{"formula": "zero-dimensional perovskite Cs₄PbBr₆", "xc": "RPBE", "remark": "the highest of several in any direction", "LO phonon at Γ [cm⁻¹]": 110}
{"formula": "bromellite (BeO)", "xc": "DFT (r2SCAN)", "remark": "the highest of several in any direction", "LO phonon at Γ [cm⁻¹]": 1112, "observed": "zone-centre LO phonon 1095 cm⁻¹ (wurtzite (bromellite), A1)"}
{"formula": "La1 O4 V1", "sg": "No. 14", "xc": "hybrid DFT (HSE06)", "remark": "the highest of several in any direction", "LO phonon at Γ [cm⁻¹]": 967}
{"formula": "spinel ZnCr₂S₄", "xc": "HSEsol", "remark": "the highest of several", "LO phonon at Γ [cm⁻¹]": 414}